Calculated properties

compound, symmetry, functional, r2SCAN thermal pressure coefficient at 300 K [MPa/K], linear thermal expansion coefficient along the a axis at 300 K (r2SCAN) [10⁻⁶/K], r2SCAN lattice thermal expansion coefficient (1/b)(db/dT) at 300 K [10⁻⁶/K], thermal expansion coefficient along the c axis at 300 K calculated with r2SCAN [10⁻⁶/K]
hexagonal Li₆BeO₄, P6₃mc, "r2SCAN, quasi-harmonic to first order", 4.69, 15.8, 15.8, 20.3